Simulation summary

With r2SCAN + dilute-defect thermodynamics, we obtain for the point defect Os_Al in Al3Os2 in I4/mmm (Al 2a site) (remark: not checked against measurements) an E_f,eff (low T, stoichiometric composition) of 1.32 eV.
With RPBE + dilute-defect thermodynamics, we obtain for off-center Si on La's site in LaSi2 in I41/amd (remark: not checked against measurements) an E_f,eff (low T, stoichiometric composition) of 1.33 eV.